With rVV10, we obtain for ZrHfS3Te in P3m1 a formation energy from the elements of -1.47 eV per atom.
Calculations on RhSbSe in P213 with DFT (PBEsol) yield a formation energy from the elements of -0.59 eV per atom.
With DFT (PBEsol), we obtain for Cu2BaAsP in I4mm a formation energy from the elements of -0.56 eV per atom.
Calculations on GaPbTi2Zr2 in I4mm with hybrid DFT (HSE06) yield a formation energy from the elements of -0.43 eV per atom.
With PET-OMat-S (machine-learned potential), we obtain for Na2ZnCl4 in Cmmm a formation energy from the elements of -1.66 eV per atom.
With DFT-LDA, we obtain for B19 TiPd in Pmma a formation energy from the elements of -0.59 eV per atom.
With DFT (r2SCAN), we obtain for Pb5SSe2Te2 in R3m a formation energy from the elements of -0.60 eV per atom.
Calculations on Cu2WNbTa2 in Cmmm with DFT (r2SCAN) yield a formation energy from the elements of 0.10 eV per atom.